Computed values

| compound | space group | case | theory | remark | result |
|---|---|---|---|---|---|
| Hf2S10SnZr2 | P-1, no. 2 | - | r2SCAN+D3(BJ) | - | calculated widest gap near the Fermi level 1.025 eV; calculated gap between filled and empty levels 1.025 eV |
| Hf3ZrSe8 | R-3m | - | HSE06+D3(BJ) | - | hole mass (harmonic mean over directions) 0.255 m_e; highest zone-centre vibration of the computed cell 247.0 cm⁻¹; energy of mixing from ZrSe2 and HfSe2 in the R-3m structure 0.476 meV/atom |
| SrLa4 | I4/mmm | Y substituting for Sr, 1 in 5 | HSE | - | substitution energy 0.15 eV |
| AlC2GaNb6 | Amm2, no. 38 | - | WC | - | calculated band gap 0.00 eV |
| AgF4K3 | P6_3/mmc, no. 194 | - | r²SCAN | - | calculated band gap 2.72 eV |
| CaO6SrTi2 | I-42m, no. 121 | neutral Ti vacancy defect (Vac_Ti), 40-atom supercell | GGA-PBEsol | - | calculated widest gap near the Fermi level 1.974 eV; calculated gap between filled and empty levels 0.000 eV |
| MgHg3Te4 | R3m | (11-20) surface, 9.2 Å film | HSE | - | calculated smallest direct gap 1.652 eV |
| ZrAuGa | - | (11-20) film, about 9 Å thick, with Cu for the outermost Au | SOGGA | - | work function 4.16 eV |
| Co4Nb3P4Ta | Pm, no. 6 | - | SevenNet-l3i5 (machine-learned potential) | - | volume 12.9 Å³ per atom |
| At5Cs2Li3 | C2/m, no. 12 | - | PET-MAD-S 1.6 (machine-learned potential) | doubtful: it relaxed to a cell whose proportions differ from the given one's by over 8% | shear modulus (Hill average) 4.07 GPa; Young's modulus (Hill average) 10.55 GPa; Poisson's ratio (Hill average) 0.296; longitudinal speed of sound in a polycrystal 1.677 km/s; transverse speed of sound in a polycrystal 0.903 km/s; elastic Debye temperature 84.73 K |
| Ca2IrRh3 | R-3m, no. 166 | Pt-for-Ir substitution (Pt_Ir), 1-in-4 replacement | r²SCAN | - | lattice constant a 5.331 Å; lattice constant c 13.00 Å; mean distance from the doped site to its 6 nearest neighbours 2.695 Å; change in volume per atom 0.316 % |
| Ga3PtSn2Y3 | P-62m, no. 189 | (10-10) slab, 12.5 Å thick layer | MACE-MPA-0 (machine-learned potential) | - | surface energy 0.84 J/m² |